The reaction O-[C5H15N2Si]* + MoO2Cl2 → O-MoOCl2(O[C5H15N2Si])* at a full inhibitor layer of tris(dimethylamino)(methyl)silane (bound by SiMe(NMe2)3 + H* → SiC5H15N2* + C2H7N; 1.8 per nm²) on amorphous Al2O3 surface with an OH density of 7.2 nm⁻² (surface cell area 1.11 nm², p = 10 Pa) was studied in transition-state theory on r²SCAN+rVV10 (remark: not checked against measurements; one patch of a glass that a learned potential made; other bonds change too; the product can fall back, so it assumes a further step that takes 1 s; the slab has a lower form; with estimated vibrations), where its log10 of the net rate per site in s⁻¹, ignoring competing reactions (250 °C) equals -6.9, its log10 of the net rate per site in s⁻¹, ignoring competing reactions (400 °C) equals -8.5 and its log10 of the net rate per site in s⁻¹, ignoring competing reactions (550 °C) equals -9.5.
Within LDA, Y-substituted wurtzite Al0.75Sc0.25N (8.33% cation-site substitution) ((0001)-oriented film at -3% biaxial strain, single Al32Sc12Y4N48 special quasirandom structure, monodomain) (remark: the same calculation in r2SCAN+rVV10 missed its lab check) is found to have a piezoelectric constant d33,f of a clamped film (along its normal) of 6.73 pm/V.
Within RPBE//r²SCAN+rVV10, the reaction Sn (adatom) + Sb (top layer) → Sn (top layer) + Sb (adatom) (an adatom's exchange into the top layer) on otherwise bare Si(001)-2×1 surface with a full top layer of Sb atoms (surface cell area 2.36 nm²) (remark: not checked against measurements; a spin crossing wasn't calculated; the path was followed in a higher electronic state) is found to have an activation barrier of 0.99 eV and a reverse barrier of 0.32 eV.
Within r²SCAN+rVV10//rev-vdW-DF2, the reaction HCOOH* → HCO* + OH* on Mo(111) (remark: not checked against measurements) is found to have a reaction energy (each species adsorbed separately) of -0.86 eV.
Within rev-vdW-DF2, adsorbed Ta(HCl)N on ε-TaN(10-11) (N termination) (remark: some starts fell apart, so it may be short-lived) is found to have a net Bader charge on the adsorbate of -0.51 e, a work function change on adsorption (one adsorbate per 1.12 nm²) of -0.78 eV and a highest harmonic wavenumber of the adsorbate of 2696 cm-1.
Within LAK on r²SCAN geometries, a Ga atom (neighbours O at 1.88, 1.90 and 1.92 Å; nearest metal Ga at 2.81 Å; 1.78 Å from the defect) with the most spin in its sphere at an O vacancy holding two H (charge +1; as H2; the missing O was bonded to 1 Ga and 2 Zn; nearest metals Ga at 1.8 Å, Zn at 2.6 Å, Zn at 2.8 Å, In at 3.1 Å and Ga at 3.7 Å) in InGaZnO4 (amorphous, low density, 4.75 g/cm³) (remark: a learned potential made the glass; the structure isn't a minimum in HSE06; this form is never the stable one in HSE06) is found to have a net s spin on the atom (in its PAW sphere) of 0.152 electrons, a net p spin on the atom (in its PAW sphere) of 0.111 electrons and a net d spin on the atom (in its PAW sphere) of 0.004 electrons.
Within PBEsol ΔSCF on r²SCAN+rVV10 geometries, a surface W atom (bonded to 10 W, and to N of the adsorbate; 0.2 Å above the adsorbate-free surface's top heavy atom; one of 3 alike) beside intact adsorbed HfCp(NMe2)3 on bare W(110) (coverage 0.88 per nm²) (remark: its lab check passed, but had no case like this) is found to have a core-level W 4f7/2 binding energy (from the Fermi level, calibrated to one measured line) of 31.31 eV and a core-level W 4f7/2 binding-energy shift (relative to the substrate's own line) of -0.08 eV.
An O atom (bonded to 3 In and 1 Ga; 3.36 Å from the defect) at interstitial H (charge +1; as a hydroxyl; nearest metals In at 2.6 Å, In at 2.7 Å, In at 2.7 Å, In at 3.0 Å and Ga at 3.0 Å) in a-In-Ga-O (cation ratio In:Ga = 1:1) was studied in HSE06 on r²SCAN geometries (remark: such values missed their lab check; a learned potential made the glass; includes a lasting rearrangement of the glass), where its quadrupole coupling C_Q of ¹⁷O equals 3.43 MHz.
Within r²SCAN+rVV10, lithium- and phosphorus-codoped wurtzite GaN, with 4.17% and 4.17% of cation sites occupied, respectively (relaxed lattice parameters and positions (zero stress), one Ga44Li2P2N48 SQS, no configurational averaging) (remark: not checked against measurements) is found to have a static permittivity perpendicular to c (at fixed strain) of 9.95 and a static permittivity along c (at fixed strain) of 10.91.
Zr-doped rutile TiO2 (1 Zr replacing Ti in 8 formula units) ((001)-oriented film under +2% biaxial strain, space group C2) was studied in LDA (remark: not checked against measurements), where its strain energy relative to the stress-free cell equals 27.3 meV per formula unit and its mean in-plane stress (positive if tensile) equals 6.5 GPa.
Interstitial P in zinc-blende GaP (space group F-43m) (in its lowest form at each charge) was studied in HSE06 (remark: not checked against measurements), where its transition level above valence band (+1/0) equals 1.19 eV, its pressure coefficient of the transition level's height above the valence band (+1/0) equals -9 meV/GPa and its pressure coefficient of the transition level's depth below the conduction band (+1/0) equals -11 meV/GPa.
the conversion of adsorbed cyclo[C(CH)CCCHCH] into adsorbed CHCCHCHCC on the Si-terminated (011) face of PtSi (axis order b < a < c) was studied in r²SCAN+rVV10//rev-vdW-DF2 (remark: not checked against measurements), where its reaction energy (each species adsorbed separately) equals 0.53 eV.
Within scalar-relativistic r²SCAN, an isolated neutral Fe–Ru atom pair (for the lowest state found, signed by the polarity of the ruthenium end) is found to have a dipole moment (0.6 Å apart) of 0.11 D, a dipole moment (0.7 Å apart) of 0.30 D, a dipole moment (0.8 Å apart) of 0.28 D, a dipole moment (0.9 Å apart) of 0.26 D, a dipole moment (1 Å apart) of 0.08 D and a dipole moment (1.1 Å apart) of 0.25 D.
Bis(ethylcyclopentadienyl)ruthenium adsorbed on a full inhibitor layer of (3-aminopropyl)triethoxysilane (bound by APTES + H* → SiC7H18NO2* + C2H6O; 1.4 per nm²), less one molecule per cell, on amorphous SiO2 surface with an OH density of 4.1 nm⁻² (surface cell area 1.45 nm², p = 10 Pa) was studied in transition-state theory on optB88-vdW//r²SCAN+rVV10 (remark: not checked against measurements; one patch of a glass that a learned potential made; the slab has a lower form; with estimated vibrations), where its log10 of the equilibrium fractional coverage by the intact molecule, ignoring reactions (250 °C) equals -0.9.
The nearest metal to an H on metal at an O vacancy holding one H (charge +1) in amorphous multicomponent oxide with In, Ga and Zn cations in a mole ratio of 3:1:1 was studied in r²SCAN ΔSCF (remark: not checked against measurements; a learned potential made the glass), where its scatter (1σ) of the core-level Ga 2p binding-energy shift (over 4 sites where that is Ga) equals 0.24 eV.
an isolated pair of neutral Si and Mn atoms (lowest electronic state found, relative to the separate atoms) was studied in scalar-relativistic Hartree-Fock (remark: not checked against measurements), where its interaction energy (1.6 Å apart) equals 7.517 eV, its interaction energy (1.8 Å apart) equals 3.141 eV and its interaction energy (2 Å apart) equals 0.779 eV.
Within r²SCAN+rVV10, an isolated slab with 5 metal-atom layers built from bulk ferroelectric Pca21 ZrO2 in the (111) orientation (polar axis [001], no adsorbates) (remark: not checked against measurements; includes the effect of the field from its faces' net charge) is found to have an excess energy per surface area (mean of both faces, relative to the crystal) of 1.589 J/m² and an energy relative to the bulk monoclinic (P21/c) phase of 488.6 meV per cation.
Within r²SCAN-D4/SMD//B3LYP-D4 with no outer waters, the aqueous conversion of [Sn(C2H3N3)(H2O)3]²⁺ (distorted seesaw, singlet, ligand bound by 1 ring N, protonated at ring N) to [Sn(C2H3N3)(H2O)4]²⁺ (square pyramidal, singlet, ligand bound by 1 ring N, protonated at ring N) (balanced by liquid water; ligand, in any protonation state: 1,2,4-triazole) (remark: not checked against measurements) is found to have a standard Gibbs energy change at 25 °C of 3.4 kJ/mol.
the gas-phase dissociative electron attachment e⁻ + GaH(OH2) → GaH⁻ + H2O was studied in PBE0-D3(BJ)//ωB97X-D3(BJ) (remark: not checked against measurements), where its thermochemical threshold energy at 0 K equals 0.07 eV.
Within rev-vdW-DF2//r²SCAN+rVV10, the reaction Ru(C6H6)(chd) → C12H13Ru* + H* (by C-H scission; Ru(C6H6)(chd) = (benzene)(1,3-cyclohexadiene)ruthenium) at a full inhibitor layer of acetic acid (bound by AcOH → C2H3O2* + ½ H2; 7.6 per nm²) on Ru(0001) (clean surface) (1.57 nm² surface unit cell) (remark: not checked against measurements; from a constrained structure, not a true saddle; the inhibitors move aside, over an unknown barrier) is found to have a transition-state energy (relative to the separated reactants) of 6.71 eV, an activation barrier (from the adsorbed state) of 7.06 eV and a shift of the transition-state energy by the inhibitor (inhibited less uninhibited surface, each at its best site) of 9.33 eV.
the reaction CO* → C* + O* on Mo/Si-terminated tetragonal MoSi2(110) was studied in rev-vdW-DF2 (remark: this method missed its lab check; a much lower path may exist), where its activation barrier from the adsorbed reactant equals 1.70 eV and its energy of the transition state relative to the gas-phase reactant equals -0.33 eV.
Within rev-vdW-DF2, Ti(CH3C(CH3)O) adsorbed on Si-terminated C49-TiSi2(021) (axes a < c < b) (remark: this method missed its lab check) is found to have a formation energy (against Ti(s), CH4(g), H2O(g) and H2(g)) of 0.20 eV.
the dissociation step [GaF2(H2O)4]⁺ = [GaF2(OH)(H2O)3] + H⁺ (aqueous) was studied in ωB97M-V/SMD//B3LYP-D4 with no outer waters and a literature proton hydration energy (remark: this method missed its lab check; the method's mean absolute error on like measurements is 4.1 log units), where its pKa at 25 °C equals 3.0 and its standard Gibbs energy of reaction at 25 °C equals 17.3 kJ/mol.
Within PBE0-D3(BJ)//ωB97X-D3(BJ), the capture of a free electron by vapor-phase W(CO)2(PH3) with dissociation to W(CO)2⁻ + PH3 (remark: not checked against measurements) is found to have a thermochemical threshold energy at 0 K of 0.48 eV.
Shear displacement of 1/2[1-10] across the (111) slip plane in titanium aluminide (TiAl) (space group P4/mmm, no. 123) (3% tensile strain normal to the plane, including the work done against the constant normal stress) was studied in PBEsol on r²SCAN geometries (remark: not checked against measurements), where its unstable stacking fault energy (relaxed only along the normal) equals 736 mJ/m².
the gas-phase reaction PbH → Pb + H was studied in a collision-limit estimate on ωB97M(2)//PBE0-D3(BJ) (remark: not checked against measurements; spin-orbit coupling is treated only roughly), where its log10 of an upper bound on the high-pressure rate constant in s⁻¹ (200 °C) equals -5.3, its log10 of an upper bound on the high-pressure rate constant in s⁻¹ (300 °C) equals -1.9 and its log10 of an upper bound on the high-pressure rate constant in s⁻¹ (400 °C) equals 0.5.
Within transition-state theory on HSE06-D3(BJ)//r²SCAN+rVV10, the reaction Si-H* + HfCl4 → Si-Cl* + HfHCl3 on Si0.5Ge0.5(100)-(2×1), with one H on each dimer atom (1.22 nm² cell, gas at 10 Pa) (remark: r2SCAN+rVV10 missed its lab check on sticking probabilities; one random arrangement of the alloy) is found to have a log10 of the net rate per site in s⁻¹, ignoring competing reactions (150 °C) of -7.6, a log10 of the net rate per site in s⁻¹, ignoring competing reactions (250 °C) of -5.3, a log10 of the net rate per site in s⁻¹, ignoring competing reactions (350 °C) of -4.2 and a log10 of the net rate per site in s⁻¹, ignoring competing reactions (450 °C) of -3.5.
H3PO4 attack on Ge(OH)3-OH in water with cleavage of the Ge-O bond (3 additional explicit H₂O, etchant at 1 mol L⁻¹, associative reaction path) was studied in PBE0-D3(BJ)/SMD//B3LYP-D4 (remark: this method missed its lab check), where its Gibbs energy barrier at 25 °C (largest rise from the reactants or any minimum reached first) equals 32.9 kJ/mol and its log10 of the Eyring rate per bond in s⁻¹ (25 °C, 1 mol/L of etchant) equals 7.0.
Within r²SCAN+rVV10, the reaction O-H* + MoOF4 → O-MoOF3* + HF on amorphous HfO2 with 6.7 OH per nm² (1.19 nm² cell) (remark: not checked against measurements; one patch of a glass that a learned potential made) is found to have a reaction energy (from the separated reactants to the adsorbed products) of -1.47 eV, a reaction energy (from the separated reactants to the separated products) of -0.68 eV, a reaction energy (from the separated reactants to the separated products, with the surface annealed) of -1.46 eV and a desorption energy of the gaseous product of 0.79 eV.
Within ωB97M-V/SMD//B3LYP-D4, the aqueous cleavage of the Si-N bond of Si(OH)3-NHBH2 (a cluster model of SiBN) by water (3 further explicit waters, in pure water, associative path) (remark: this method missed its lab check; in ωB97M-V/SMD it lies below a neighboring minimum, so is no barrier from that side) is found to have a Gibbs energy of the first transition state relative to the separated reactants (Si-O forms and 2 H transfers, 25 °C) of 94.9 kJ/mol.
Within LDA, Al-doped antipolar orthorhombic Pbca Hf0.5Zr0.5O2 with 6.25% Al on the cation sites and 1.56% charge-compensating O vacancies on the O sites (epitaxial constraint: polar phase (001), biaxial strain +2%, orientation of lowest energy for this phase, 1 SQS, Hf15Zr15Al2O63) (remark: not checked against measurements) is found to have a shortest edge of the pseudocubic cell of 4.874 Å, a middle edge of the pseudocubic cell of 5.077 Å and a longest edge of the pseudocubic cell of 5.282 Å.
CH2CHC(O)CHCHCHCH(ads) → CH2CHC(O)CHCHCHC(ads) + H(ads) on the Ni(111) surface was studied in r²SCAN+rVV10//rev-vdW-DF2 (remark: not checked against measurements; close to its periodic image, so may depend on the cell's size), where its reaction energy (each species adsorbed separately) equals -0.02 eV.